Calculated properties

r2SCAN + transition-state theory with r2SCAN vibrations run on Zr4Al3 intermetallic (space group P6/mmm, No. 191), complex of one Zr atom on an Al site and one Al vacancy (remark: this method missed its lab check on diffusion in compounds; uses lower magnetic states in which it wasn't relaxed) finished: log10 of the defect diffusivity in the basal plane in cm²/s at 300 °C = -20.5
a mean-field microkinetic model on optB88-vdW//rev-vdW-DF2 (worse than guessing on published processes) run on thermal ALD process for Mo3Si with MoI4 as the first precursor and SiH2I2 as the second reactant on Si-terminated Mo3Si(110), doses: 10 Pa for 2 s then 100 Pa for 10 s, with 5 s purges (remark: this model missed its lab check; growth from the precursor alone may be false; some by-products' volatility is assumed; unlimited, CVD-like growth from an endless supply of gas, off the film's composition, with solid MoI2 favoured) finished: net per-cycle Mo growth at 400 °C = 3200 atoms/nm², net per-cycle Si growth at 400 °C = 6500 atoms/nm²
r2SCAN-D4/SMD//B3LYP-D4 run on Ge-O bond breaking by H2O2(aq), without O-O scission, in GeO2 modeled as a GeF3-OGe(OH)3 cluster, extra explicit waters: 3, etchant: 1 M, mechanism: associative (remark: this method missed its lab check; no saddle was found, so a constrained structure stands in for it; in ωB97M-V/SMD it lies below a neighboring minimum, so is no barrier from that side) finished: G_rel of the 1st TS (forming Ge–O bond, 25 °C, zero at separated reactants) = 15.9 kJ mol⁻¹
LAK on r2SCAN geometries run on amorphous InGaZnO4 with a low mass density of 4.75 g cm⁻³, O atom (bonded to 1 In and 2 Zn; 3.30 Å from the defect) at an O vacancy (charge 0; the missing O was bonded to 3 In and 1 Ga; nearest metals In at 1.6 Å, In at 2.2 Å, In at 2.5 Å, Ga at 2.6 Å and Zn at 3.4 Å) (remark: such values missed their lab check; a learned potential made the glass) finished: ¹⁷O quadrupolar coupling constant C_Q = 4.49 MHz
transition-state theory on r2SCAN+rVV10 run on methylated a-SiO2 slab modeling SiOCH, bearing 2.8 Si-CH3 groups and 1.4 OH groups per nm², reaction Ru(tmm)(CO)3 → Ru(tmm)(CO)2* + CO (Ru(tmm)(CO)3 = tricarbonyl(trimethylenemethane)ruthenium) at a full inhibitor layer of (dimethylamino)trimethylsilane (bound by SiMe3(NMe2) + H* → SiC3H9* + C2H7N; 0.7 per nm²), 1.45 nm² surface unit cell, gas-phase pressure of 10 Pa (remark: not checked against measurements; one patch of a glass that a learned potential made; the slab may have a lower form; with estimated vibrations) finished: log10(net TOF / s⁻¹) at 150 °C, without competing reactions = -17.3, log10(net TOF / s⁻¹) at 250 °C, without competing reactions = -14.1, log10(net TOF / s⁻¹) at 350 °C, without competing reactions = -11.9
a collision-limit estimate on ωB97M-V//PBE0-D3(BJ) run on gas-phase reaction InCl(NMe2)2 → In(NMe2)2 + Cl (remark: not checked against measurements; a structure keeps a stray imaginary mode) finished: log10 of the upper-bound first-order rate constant (s⁻¹) in the high-pressure limit at 200 °C = -27.3, log10 of the upper-bound first-order rate constant (s⁻¹) in the high-pressure limit at 300 °C = -19.5, log10 of the upper-bound first-order rate constant (s⁻¹) in the high-pressure limit at 400 °C = -14.0
transition-state theory on ωB97M-V//r2SCAN+rVV10 run on (2×1) Si(100) with H on every dimer atom, one each, etch step (*Si)2(*SiH)SiF + HF(g) + HF(g) → (*Si)2SiF2 + *SiH2 + HF(g) (HF breaking the Si-Si dimer bond, with a second HF as the proton's relay), surface unit cell of 1.18 nm² (remark: r2SCAN+rVV10 missed its lab check on barriers) finished: log10 k (k in s⁻¹) at 25 °C, starting from the adsorbed state = -13.8, log10 k (k in s⁻¹) at 250 °C, starting from the adsorbed state = -2.9, log10 k (k in s⁻¹) at 600 °C, starting from the adsorbed state = 2.9
RPBE on rescaled r2SCAN geometries run on RuAl (space group Pm-3m), interstitial B, under 1 bar each of B2H6 and H2, if no compound forms (remark: not checked against measurements; beyond the dilute limit, so only a formal value) finished: log₁₀ solubility of B (B/host atomic ratio) at 400 °C = -0.8, log₁₀ solubility of B (B/host atomic ratio) at 800 °C = 1.5
ωB97M-V//ωB97X-D3(BJ) run on dissociative electron capture by gaseous FeF2(CO)3 to form the FeF2(CO)2⁻ anion and neutral CO (remark: not checked against measurements; a ground state's spin is unsure; spin-contaminated) finished: minimum energy thermochemically required for the reaction at 0 K = -1.41 eV
r2SCAN molecular dynamics run on β-Si3N4(0001) with 6.0 OH and 6.0 NH per nm², recoil ejection of OH from the surface, kick along the outward normal to the group OH as a whole, which has 1 O-Si bond to the surface and whose O is outermost, 1.50 nm² cell at 0 K, one trajectory after a recoil of 7.048 eV finished: largest displacement of any substrate atom when the OH fragment breaks free of the surface = 0.22 Å
DFT (LDA) run on wurtzite AlN co-doped with Ca (16.7% of cation sites) and Sn (16.7% of cation sites), σ = 0, single SQS configuration, Al32Ca8Sn8N48 (remark: the same calculation in r2SCAN+rVV10 missed its lab check) finished: squared thickness-mode coupling factor k_t² = 7.9 %
scalar-relativistic LDA run on isolated system of one neutral manganese atom and one neutral gold atom, b = 0 trajectory on the lowest electronic state found, as a function of relative translational energy (remark: not checked against measurements) finished: closest-approach distance at 1000 eV = 0.648 Å, closest-approach distance at 3000 eV = 0.4693 Å